Calculated properties

| formula | symmetry | theory | net spin moment [μB/atom] |
|---|---|---|---|
| inverse spinel nickel gallate | Imma | r²SCAN+U | 0.00 |